Computed values

With MS-B86bl, we obtain for Ag2CoY8 [C2/m] a mean density of states in a window of roughly ±0.4 eV centred on EF of 0.925 states/eV per atom.
With rev-vdW-DF2, we obtain for K_{Sr} in F5SrZn [C2/c] (substitution level 1/4) (remark: doubtful: the average over energy may be far from the value at the Fermi level itself, and can even change the other way) a mean density of states in a window of roughly ±0.4 eV centred on EF of 0.837 states/eV per atom.
With DFT-PBEsol, we obtain for N_{i}^{0} in AgBPd2 [R3m] (supercell size: 28 atoms) a mean density of states in a window of roughly ±0.4 eV centred on EF of 0.254 states/eV per atom.
With mBEEF, we obtain for Na_{Zr} (17-fold site) in CSb3Zr5 [P6_3/mcm] (substitution level 1/20) a mean density of states in a window of roughly ±0.4 eV centred on EF of 0.471 states/eV per atom.
Calculations on As4Cu2Sr3Zn2 [P-3m1] with DFT-r2SCAN yield a mean density of states in a window of roughly ±0.4 eV centred on EF of 0.045 states/eV per atom.
Calculations on Bi_{Hf} (3-fold site) in Hf3N4Sc2 [P-3m1] (substitution level 1/12) with DFT-HSE06 yield a mean density of states in a window of roughly ±0.4 eV centred on EF of 0.188 states/eV per atom.
With DFT-PBEsol, we obtain for Sb substituting for Sn in La5AuSn2 [Pbam] (25% Sb) a mean density of states in a window of roughly ±0.4 eV centred on EF of 1.074 states/eV per atom.
With DFT-HSE06, we obtain for In_{Si} in Rh4Si2Y [P4_2/mnm] (substitution level 1/8) a mean density of states in a window of roughly ±0.4 eV centred on EF of 0.431 states/eV per atom.
Calculations on Sn_{Co} in cubic Laves phase Co2Nb (substitution level 1/16) with DFT (LDA) yield a mean density of states in a window of roughly ±0.4 eV centred on EF of 1.484 states/eV per atom.
Calculations on Co2AlSi2 [P-3m1] with DFT-HSE06 yield a mean density of states in a window of roughly ±0.4 eV centred on EF of 0.238 states/eV per atom.
With DFT-r2SCAN, we obtain for Ba substituting for Sr in SrPtPd2As [C2/m] (1 in 6) a mean density of states in a window of roughly ±0.4 eV centred on EF of 0.442 states/eV per atom.
With DFT-r2SCAN, we obtain for V_{Ta}^{0} in AlTa [P6_3/mmc] (supercell size: 36 atoms) a mean density of states in a window of roughly ±0.4 eV centred on EF of 0.541 states/eV per atom.
Calculations on Th_{In}^{0} in InPd2Th2 [P4/mbm] (supercell size: 30 atoms) with DFT-PBEsol yield a mean density of states in a window of roughly ±0.4 eV centred on EF of 0.808 states/eV per atom.
Calculations on Pd_{Ti} (11-fold site) in omega-Ti (substitution level 1/36) with DFT-PBEsol yield a mean density of states in a window of roughly ±0.4 eV centred on EF of 1.210 states/eV per atom.
With r2SCAN+SOC, we obtain for Hf_{La} (site 1 of 2) in LaSnZn [P6_3/mmc] (substitution level 1/12) a mean density of states in a window of roughly ±0.4 eV centred on EF of 0.301 states/eV per atom.
With DFT-r2SCAN, we obtain for V_{Ni}^{0} in Ni4Ru [I4/m] (supercell size: 30 atoms) a mean density of states in a window of roughly ±0.4 eV centred on EF of 1.507 states/eV per atom.
Calculations on vanadium on the iron site (12-fold site) in Fe6Ga2N [P4/mmm] (substitution level 1/24) with DFT-r2SCAN (remark: doubtful) yield a mean density of states in a window of roughly ±0.4 eV centred on EF of 0.557 states/eV per atom, a DOS spin polarization near EF of -43.35 %, a total magnetic moment per cell of 54.14 Bohr magnetons and a largest local spin magnetic moment μ_spin of 2.776 Bohr magnetons.
Calculations on V_{Ag}^{0} (next to 6 Ag and 6 Al) in Ag4Al3 [Immm] (supercell size: 35 atoms) with DFT-PBEsol yield a mean density of states in a window of roughly ±0.4 eV centred on EF of 0.294 states/eV per atom.
With GAM, we obtain for Fe_{Ni} (site 1 of 2) in AgAl4Ni3 [P4/mmm] (substitution level 1/12) a mean density of states in a window of roughly ±0.4 eV centred on EF of 0.376 states/eV per atom, a DOS spin polarization near EF of -3.62 %, a total magnetic moment per cell of 1.776 Bohr magnetons and a largest local spin magnetic moment μ_spin of 1.683 Bohr magnetons.
Calculations on O_{i}^{0} in AuFePd2 [P4/mmm] (supercell size: 32 atoms) with DFT-PBEsol yield a mean density of states in a window of roughly ±0.4 eV centred on EF of 0.684 states/eV per atom, a DOS spin polarization near EF of -49.65 %, a total magnetic moment per cell of 29.38 Bohr magnetons and a largest local spin magnetic moment μ_spin of 3.073 Bohr magnetons.
Calculations on ordered W0.375Mo0.625 [P4mm] with r2SCAN+SOC yield a mean density of states in a window of roughly ±0.4 eV centred on EF of 0.535 states/eV per atom.
Calculations on V_{C}^{0} (site 1 of 2) in ordered Ge0.5Si5.5C [Cm] (supercell size: 28 atoms) with DFT-r2SCAN (remark: doubtful: a label or description may not fit the structure that was computed) yield a mean density of states in a window of roughly ±0.4 eV centred on EF of 0.132 states/eV per atom.
Calculations on TaNi3 [R-3m] with r2SCAN+rVV10 yield a mean density of states in a window of roughly ±0.4 eV centred on EF of 0.597 states/eV per atom.
Calculations on Sn_{Sb} in Ca6PdSb2 [P-62m] (16.7% Sn substitution) with rMS-RPBEl yield a mean density of states in a window of roughly ±0.4 eV centred on EF of 0.607 states/eV per atom.